{"compound": "SnZnCuNaSe₄", "space_group": "I-4", "method": "SOGGA", "cell volume per atom [A^3/atom]": 25.0}
{"compound": "Ge2C3", "space_group": "I-4m2", "method": "DFT (LDA)", "remark": "doubtful: it includes the strain energy of another functional's geometry", "formation enthalpy [eV/atom]": 0.71}
{"compound": "InAlBaO₄", "space_group": "P6₃", "method": "DFT (r2SCAN)", "mean high-frequency relative permittivity": 3.190, "orientationally averaged refractive index in the long-wavelength limit": 1.786, "optical anisotropy Δn (n_e − n_o)": -0.048}
{"compound": "hcp Pt", "space_group": "P6₃/mmc", "method": "DFT (PBEsol)", "remark": "doubtful", "D(E) averaged from about 0.2 eV below to about 0.2 eV above E_F [states/eV per atom]": 1.764}
{"compound": "Mo₂Si", "space_group": "I4/mcm", "system": "+5.4% [100]/[001] shear strain", "method": "PET-OMAD-S (machine-learned potential)", "remark": "without LO-TO splitting", "highest-frequency Γ mode without LO–TO splitting [cm^-1]": 483}
{"compound": "MgPO3", "space_group": "R-3", "method": "SevenNet-0 (machine-learned potential)", "elastic tensor component C11 [GPa]": 155.7, "elastic tensor component C12 [GPa]": 194.6, "elastic tensor component C13 [GPa]": 95.90, "elastic tensor component C33 [GPa]": 227.8, "elastic tensor component C44 [GPa]": -15.16}
{"compound": "Au₅Mn", "space_group": "P-62m", "method": "r²SCAN+rVV10", "formation enthalpy [eV/atom]": -0.14}
{"compound": "Sc2ZnGa", "space_group": "Fm-3m", "method": "DFT (r2SCAN)", "lattice parameter a [angstrom]": 6.661, "mass density [g/cm^3]": 5.057, "mean distance to the closest neighbouring atom [angstrom]": 2.884}
{"compound": "ScGe₂", "space_group": "Cmcm", "system": "+3.6% axial strain in the [001] direction", "method": "DFT (LDA)", "D(E) averaged from about 0.2 eV below to about 0.2 eV above E_F [states/eV per atom]": 0.368, "E_strained − E_unstrained [meV/atom]": 11.48, "uniaxial stress σ (positive in tension) [GPa]": 5.799}
{"compound": "Ni₂LaCaSi₄", "space_group": "Amm2", "system": "+3% (100) biaxial strain", "method": "DFT (PBEsol)", "cell volume per atom [A^3/atom]": 17.7}
{"compound": "ZnMg₂S₃", "space_group": "Cc", "method": "DFT (r2SCAN)", "lattice parameter a [angstrom]": 6.821, "length of lattice vector b [angstrom]": 11.83, "lattice constant c [angstrom]": 6.812, "mass density [g/cm^3]": 2.690, "mean distance to the closest neighbouring atom [angstrom]": 2.378, "angle between the a and c axes of the conventional cell [°]": 109.3}
{"compound": "Ru₃TiC₂N₂", "space_group": "I4/mmm", "method": "DFT (PBEsol)", "remark": "without LO-TO splitting", "highest-frequency Γ mode without LO–TO splitting [cm^-1]": 481}
{"compound": "InMnCo₂", "space_group": "Fm-3m", "method": "WC", "net magnetization [μB per atom]": 1.12}
{"compound": "Li₂KF₃", "space_group": "I4/mmm", "method": "DD-r²SCANH", "calculated min. direct gap [eV]": 13.58}
{"compound": "MgCd3Hg2Se6", "space_group": "P3m1", "method": "hybrid DFT (HSE06)", "mass density [g/cm^3]": 5.954, "mean distance to the closest neighbouring atom [angstrom]": 2.643, "lattice parameter a [angstrom]": 4.337, "lattice constant c [angstrom]": 21.17, "mean Se-site bond distance (CN = 4) [angstrom]": 2.653}
{"compound": "WVNb", "space_group": "P3m1", "method": "DFT (PBEsol)", "elastic tensor component C13 [GPa]": 197.6, "elastic tensor component C33 [GPa]": 288.5, "elastic tensor component C44 [GPa]": 70.37, "ħω_p (directional average) [eV]": 6.802, "in-plane Drude plasma frequency [eV]": 6.764, "c-axis Drude plasma frequency [eV]": 6.876}
{"compound": "Al₂CuIr", "space_group": "Fm-3m", "method": "WC", "formation enthalpy [eV/atom]": -0.57}
{"compound": "PtSnHfSe₆", "space_group": "Cm", "method": "r²SCAN+D3(BJ)", "m_e* [m0]": 0.79}
{"compound": "AlCu₂Pt₂", "space_group": "I4/mmm", "system": "fixed Co₂Cu₂Al cell", "method": "hybrid DFT (HSE06)", "calculated band-gap energy [eV]": 0.00}
{"compound": "TaHfWC₃", "space_group": "Imm2", "method": "PET-OMAD-S (machine-learned potential)", "shear modulus (VRH average) [GPa]": 138.1, "polycrystalline Young's modulus (Hill) [GPa]": 358.4, "Poisson's ratio (Hill)": 0.297, "polycrystalline P-wave velocity [km/s]": 5.745, "transverse sound velocity v_t of the polycrystalline aggregate [km/s]": 3.085, "Debye temperature from elastic constants [K]": 460.5}
{"compound": "Cu₂PbSrO₂Se₂", "space_group": "P3m1", "system": "fixed SrPbCu₂O₂S₂ cell", "method": "hybrid DFT (HSE06)", "calculated band-gap energy [eV]": 0.00}
{"compound": "Co₃Mo", "space_group": "I4/mmm", "method": "PBEsol+SOC", "D(E) averaged from about 0.4 eV below to about 0.4 eV above E_F [states/eV per atom]": 1.152, "largest atomic spin magnetic moment [μB]": 0.930, "largest single-atom μ_orb (magnitude) [μB]": 0.048}
{"compound": "AlCuScLi", "space_group": "F-43m", "system": "fixed LiScAuAl cell", "method": "HSE12s", "lowest optical-branch frequency at the BZ center (negative for an imaginary mode) [cm^-1]": 166.2}
{"compound": "AgAuAl2O4", "space_group": "P-6m2", "system": "1 + 1 superlattice", "method": "DFT (r2SCAN)", "formation enthalpy [eV/atom]": -2.18}